DFT results

compound; space group; case; method; remark; calculated electronic band gap [eV]; expt.
In3GaSb4; P-43m; -; HSEsol; -; 0.0; -
AsTe; Fm-3m; +1% biaxial strain in the (111) plane, other dimensions held; PBEsol; -; 0.0; -
Zn2SSe; F-43m; -; HSE06@PBE; -; 2.4; -
AsSbSTe2; -; sheet, +3% biaxial strain in its plane; AM05; -; 0.7; -
monoclinic K2SnBr6; -; -; HSE06@PBE; -; 2.9; -
Cs2BaSnI6; P4/m; -; HSE06@PBE; -; 2.1; -
Mg3ZnS3Se; Pmm2; -; HSE06@PBE; -; 3.6; -
Li2ClI; P3m1; -; PBE0; -; 5.6; -
BaZrO2; R3m; uniaxial strain ε = -3% along [0001]; rev-vdW-DF2; -; 0.0; -
InGa3O6; R3; +2% biaxial strain in the (0001) plane; HSE06@PBE; -; 3.7; (In0.25Ga0.75)2O3 (alloy): band gap = 4.55 eV (film)
NaNbO3; R3m; -; r2SCAN; doubtful; 2.8; NaNbO3 (Pbcm): band gap = 3.4 eV (photoconductivity)
HfTiSe4; P21/m; P21/m order with 50% unlike pairs; HSE06; -; 1.1; -